crystal  space group  system  method  remark  result
rupture of the silicon–carbon bond of the low-k organosilicate model compound SiF3-CH3 by H3PO4 in an aqueous medium  -  explicit solvation by 3 further H2O, 1 mol dm⁻³ etchant, by an associative mechanism  ωB97M-V/SMD//B3LYP-D4  this method missed its lab check  Eel(adduct intermediate) − Eel(separated reactants) -23.8 kJ/mol
CH4 on the fluorinated α-Al2O3 (1-102) face with 8.2 on-top F and 8.2 bridging F per square nanometre  -  associative (non-dissociative) adsorption at 0.82 nm⁻²  r2SCAN+rVV10  not checked against measurements; the surface is metastable, as it has a lower form  Ead (negative values indicate attraction to the surface) -0.13 eV
polar orthorhombic HfO2 (space group Pca2_1) with 6.25% of the cations replaced by Y and 6.25% by V  -  stress-free, single Hf28Y2V2O64 special quasirandom structure, collective polarization reversal through the nonpolar tetragonal intermediate  r2SCAN+rVV10  this method missed its lab check; the tetragonal structure is distorted; real films switch at far lower fields  forward intrinsic coercive field (maximum-slope estimate from the switching path) 9.7 MV/cm; intrinsic coercive field from max. dE/dP along the path, backward switching 12.0 MV/cm
the aqueous cleavage of the Hf-N bond of Hf(OH)3-NHHf(OH)3 (a cluster model of the oxidised surface of a nitride of Hf) by HF  -  3 further explicit waters, etchant at 1 mol/L, a path on which the metal first binds the new group  ωB97M-V/C-PCM//B3LYP-D4  this method missed its lab check; includes the metal's uptake of water; the metal may hold too few waters; forms with a further bridge, which can be much lower, were left out  Gibbs free energy of the intermediate (bond intact, new non-water ligand on the metal) relative to the separated reactants at 25 °C -265.1 kJ/mol
clean InAs(110)  -  reaction Ga(C2H5)3(g) → Ga(C2H5)2* + C2H5* (dissociative adsorption; Ga(C2H5)2 goes to the As atom and C2H5 to the In atom) at two bonded surface atoms (bare In and bare As), 1.57 nm² cell  r2SCAN+rVV10  -  d_Ga-As (new bond, final state) 2.41 angstrom; d_C-In (new bond, final state) 2.19 angstrom
t-phase Hf0.5Zr0.5O2 (P42/nmc) doped with 12.5% Y (cation-site basis) and 6.25% F (anion-site basis)  -  cell and ions relaxed to zero stress, single Hf14Zr14Y4O60F4 SQS cell  HSE06 on r2SCAN+rVV10 geometries  not checked against measurements  highest occupied energy level vs. that of the polar Pca2_1 polymorph, aligned on the anions -0.07 eV; anion-aligned conduction band edge, with the polar Pca21 phase's conduction band edge as zero 0.07 eV
Pt(111) slab with a single Ir-for-Pt substitution at 4.6 Å depth  -  -  BEEF-vdW on rescaled rev-vdW-DF2 geometries  the same calculation in rev-vdW-DF2 missed its lab check on pure metals  substitution energy of Ir for Pt relative to bulk Ir and bulk Pt 0.24 eV
beta-silicon carbide  -  Si-on-C antisite defect, total magnetization (μB): 1 for q = +1, 0 for q = 0  r²SCAN  such values missed their lab check  effective vibrational energy ħΩ of the charge +1 state along the +1/0 configuration coordinate 53 meV; Franck–Condon energy EFC in final charge state 0, from the ground-state geometry of initial charge state +1 0.25 eV; Huang–Rhys factor S for relaxation in charge state 0 from the geometry of charge state +1 3.2; effective vibrational energy ħΩ of the charge 0 state along the +1/0 configuration coordinate 67 meV; emission bandwidth at 0 K for electron capture by a center of charge +1 0.36 eV
(2×1)-reconstructed Ge(100) surface with each dimer atom capped by a single H  -  etch step (*Ge)2(*GeH)GeH + N2O(g) → (*Ge)2GeH-O-*GeH + N2(g) (N2O inserting O into the Ge-Ge dimer bond), 1.28 nm² surface cell  r2SCAN+rVV10  -  new Ge-O bond length in the product, shorter of two 1.80 angstrom; length of the new Ge-O bond in the product, longer of two 1.80 angstrom
SiI2OH* dissociation to SiIOH* + I* over the hexagonal MoSi2(10-11) surface with Si termination  -  -  r2SCAN+rVV10//rev-vdW-DF2  not checked against measurements; the surface itself rearranges  ΔE_rxn (species adsorbed separately) -0.76 eV
HfO2 (orthorhombic, Pca21, polar) with 3.12% of the anions replaced by N and 3.12% by F  -  tetragonal-phase-mediated homogeneous ferroelectric switching, Hf32O60N2F2 supercell, zero external stress  r2SCAN+rVV10  the tetragonal structure is distorted  mean anion–cation relative displacement 0.562 angstrom; path-averaged effective charge of an anion -1.88 e
gaseous As(SiH3)  -  name: (silyl)arsenic  G0W0@ωB97X-D3(BJ)//ωB97X-D3(BJ)  not checked against measurements  ionisation energy of occupied level 1, counted from the highest, degenerate levels grouped 9.4 eV; ionisation energy of occupied level 2, counted from the highest, degenerate levels grouped 9.9 eV; ionisation energy of occupied level 3, counted from the highest, degenerate levels grouped 10.6 eV; ionisation energy of occupied level 4, counted from the highest, degenerate levels grouped 12.8 eV; ionisation energy of occupied level 5, counted from the highest, degenerate levels grouped 16.3 eV; ionisation energy of occupied level 6, counted from the highest, degenerate levels grouped 17.3 eV
c-silicon  -  pair made of Zn at a substitutional site and Al at a substitutional site, lowest-energy configuration for each charge state  DD-r2SCAN  -  P_min (q = 0), lowest principal value of the elastic dipole tensor Pij (P > 0 for expansion) -2.5 eV; P2 (q = 0), elastic dipole tensor eigenvalue with P1 ≤ P2 ≤ P3 (positive for expansion) 5.4 eV; P1 in the 0 charge state (elastic dipole principal values ordered P1 ≥ P2 ≥ P3, positive for dilatation of the crystal) 12.0 eV
gaseous TiCl3(NMe2)  -  name: trichloro(dimethylamido)titanium  ωB97M-V//ωB97X-D3(BJ)  the ion is at best metastable  change in cation energy upon geometry optimization from the neutral structure -0.62 eV
surface reaction HCOOH* → HCOO* + H* over Ir(111) at a Me-amd coverage of 2.5 per nm²  -  1.61 nm² cell, Me-amd: N,N'-dimethylacetamidinate  rev-vdW-DF2  this method missed its lab check on clean surfaces' barriers; the barrier may be too high, as the path starts above the reactants' lowest state; it binds differently on the clean surface; the clean surface's cell may differ in width  TS energy shift, covered minus clean surface, gas-referenced -0.12 eV
amorphous In-Ga-Zn oxide (In:Ga:Zn = 2:3:1)  -  O atom (bonded to 2 In and 1 Zn; 3.81 Å from the defect) at interstitial H (charge -1; as H on metal; nearest metals In at 2.0 Å, In at 2.0 Å, Ga at 2.6 Å, Zn at 3.2 Å and In at 3.3 Å)  r²SCAN  such values missed their lab check; a learned potential made the glass; usually not the lowest form at this charge  ¹⁷O QCC (C_Q) 5.82 MHz; electric field gradient asymmetry parameter 0.41
splitting of surface-bound N(CH3)2 into adsorbed CH3NCH2 and one hydrogen adatom on the silicon-terminated (110) face of Mo3Si precovered with 8.9 carbon atoms per square nanometer  -  surface cell area 1.35 nm²  harmonic transition-state theory on rev-vdW-DF2  this method missed its lab check on clean surfaces' barriers; the surface itself rearranges; the barrier may be too high, as the path starts above the reactants' lowest state; the layer rearranges into a higher form than its reference, and a lower one may exist; may include a further rebuilding of the surface  log10(kf/s⁻¹) at 200 °C -1.6; log10(kf/s⁻¹) at 300 °C 0.8; log10(kf/s⁻¹) at 400 °C 2.5; base-10 logarithm of the per-site reverse rate constant in s⁻¹ at 300 °C and unit coverages 5.0
monoclinic ZrO2  P21/c  Mg on Zr's site next to Si on Zr's site, charge -2, C1 symmetry, local vibrational mode: the 3rd highest of 3, mainly a stretch of O-Si  HSE06 at r2SCAN's lattice  its lab check passed, but had no case like this; the structure may be metastable in r2SCAN  harmonic vibrational wavenumber 887 cm-1
gas-phase reaction of TaCl5 with CH3C(O)OH to form Ta(CH3C(O)O)Cl4 by proton transfer and HCl elimination  -  -  ωB97M-V//ωB97X-D3(BJ)  -  κ_Eck at 100 °C for the highest-lying TS 1; κ_Eck at 200 °C for the highest-lying TS 1; κ_Eck at 300 °C for the highest-lying TS 1; κ_Eck at 400 °C for the highest-lying TS 1
(101) face of alpha-cristobalite SiO2 carrying 4.9 hydroxyls per square nanometre as single silanols  -  C atom (in C4H12NO3Si; bonded to 3 H and C; C-C 1.52 Å) of the adsorbed product of the step O-SiH2(NEt2)* + O3 → O-SiH2(NEtCHMe-OOOH)* (earlier: SiH2(NEt2)2 binds at O-H and loses NEt2 as HNEt2), 0.61 nm⁻² coverage  PBEsol ΔSCF on r2SCAN+rVV10 geometries  not checked against measurements; the product may have lower forms  C 1s CLS referenced to C bonded to 3 H and C in the free SiH2(NEt2)2 molecule -0.16 eV
cubic yttria  Ia-3  interstitial Sb diffusion, path: the lowest for long-range travel, charge -1  r²SCAN  a rival form or path lies close; not checked against measurements  migration volume ΔVm = ∂Em/∂P -1.9 Å³; strain derivative of the migration barrier for biaxial strain in the (001) plane (tensile positive), minimum over orientations -128 meV/%; biaxial strain sensitivity of the activation energy for migration, (001) plane, tension positive, signed maximum over orientations 212 meV/%; lowest (signed) strain coefficient of the migration energy among orientations, under uniaxial tension along [110] -136 meV/%; highest change in migration barrier per unit tensile strain over all orientations, uniaxial stress along [110] 172 meV/%
clean Mo(110) surface  -  loss peak (mostly the C-H stretch of CH3 bonded to C; the lower in wavenumber of 2 such) in the infrared difference spectrum (after less before, reacting groups only, field normal to the surface, 20 cm-1 line width) of the step Et* → CH2=CH2* + H* (earlier: Et is adsorbed alone), cell area 1.1 nm²  r2SCAN+rVV10  not checked against measurements; the product may have lower forms  integrated IR intensity of a single line as high as the loss peak, per cell 10 km/mol
the fcc Rh(111) / about 10 Å of melt-quenched W2N / fcc Rh(111) junction  -  the lowest in energy of 3 small samples, listed from the bottom up, close-packed rows parallel, the two leads aligned  RPBE  the same calculation in r2SCAN missed its lab check; a learned potential made the glass  W_sep,rigid at the weakest cut 2.98 J m⁻²; relaxed work of separation at the weakest unrelaxed cut 2.86 J m⁻²; unrelaxed separation work between the underlying Rh and the W2N 4.90 J m⁻²; unrelaxed Wad, W2N/upper Rh 5.12 J m⁻²
dissociation of adsorbed CH into C and H adatoms on the Al-terminated NiAl(100) surface  -  -  RPBE//rev-vdW-DF2  -  Ea from the adsorbed reactant 1.63 eV
2H-WS2  P63/mmc  N on S's site, net spin 1 μB at charge 0 and 0 μB at charge -1  HISS  such values missed their lab check  emission bandwidth at 0 K for electron capture by a center of charge 0 0.06 eV; PL FWHM (0 K, hole capture, initial charge -1) 0.05 eV
amorphous InGaZnO4 with 6.9 OH/nm²  -  band of the Ga-O stretch of OH bonded to Ga (one mode per cell) at the reacting site after the step O-H* + O-ZnEt* → (O)2Zn* + C2H6 (earlier: ZnEt2 binds at O-H and loses Et as C2H6), cell area 1.2 nm²  GGA-PBEsol  not checked against measurements; one small patch, and a learned potential made the glass; the product may have lower forms; rough, from few k-points  integrated IR absorption intensity per cell, summed over both in-plane polarisations 280 km/mol
amorphous HfO2 with 6.7 OH per nm²  -  intact adsorbed Si2Cl6, coverage 0.84 per nm²  r2SCAN on r2SCAN+rVV10 geometries  one small patch, and a learned potential made the glass; at best metastable, as a reacted form is lower  ΔE_vac relative to the adsorbate-free surface 1.47 eV
tantalum monocarbide (TaC)  Fm-3m  unsupported (100) film with a thickness of 0.67 nm, made, number of atomic layers N = 3  PBEsol + non-self-consistent spin-orbit coupling on rescaled r2SCAN geometries  -  N(EF) 0.326 states/(eV atom)
B on C's site near the interface of SiO2 on the polar faces of 4H-SiC  -  1.3 Å into the 4H-SiC from interface 1, the Si face, (0001), of 4H-SiC against SiO2  HSE  one site in one model; one charge is only metastable; includes a wider rearrangement of the stack; this method missed its lab check  thermodynamic charge-state transition energy (+1/0) measured from the valence band top of 4H-SiC -0.84 eV
B at the Σ3 (110) twist grain boundary in bcc W  -  interstitial, 4.69 solute atoms per nm²  PBEsol + SOC + Landauer transport  the same calculation in r2SCAN missed its lab check on pure metals' clean boundaries; the functionals differ widely on the added resistance; may not be converged  solute contribution to the specific grain boundary resistance 0.22 fΩ m²; RA product 1.86 fΩ m²; mean electron reflection probability 58.3 %; area-normalized Landauer conductance 0.3131 ×10¹⁵ S/m²
amorphous In-Ga oxide (In:Ga = 1:2)  -  In atom (with a share of the trapped electrons; neighbours O at 2.10, 2.38 and 2.54 Å; nearest metal Ga at 3.04 Å; 2.52 Å from the defect) at an O vacancy holding one H (charge -1; as H on metal; the missing O was bonded to 1 In and 3 Ga; nearest metals Ga at 1.7 Å, Ga at 1.9 Å, Ga at 2.2 Å, In at 2.5 Å and Ga at 3.4 Å)  r2SCAN ΔSCF  not checked against measurements; a learned potential made the glass; it may ionize in a larger cell; metals trap two of the electrons, and in HSE06 such forms are almost never as stable as charge +1; without the cell's charged background, about 0.2 eV higher per unit of positive charge  ΔEB(In 3d) with respect to the pristine-film In average -1.09 eV
8-formula-unit SrHfO3 perovskite supercell with 1 In substituted for Hf and 1 F for O  -  most stable configuration found, fully relaxed cell, P1 symmetry  DD-PBE0 on r2SCAN+rVV10 geometries  not checked against measurements  theoretical bandgap 6.19 eV